cyclo[C(C(CH$_3$)$_2$)CHCHC(CH$_2$)CHCH](ads) + O(ads) → cyclo[C(C(CH$_2$)(CH$_3$))CHCHC(CH$_2$)CHCH](ads) + OH(ads) on Ru(0001) by r²SCAN+rVV10//rev-vdW-DF2 (remark: the same calculation in rev-vdW-DF2 missed its lab check; the barrier may be too low, as DFT didn't follow the whole path) -> transition-state energy relative to the separately adsorbed reactants 1.57 eV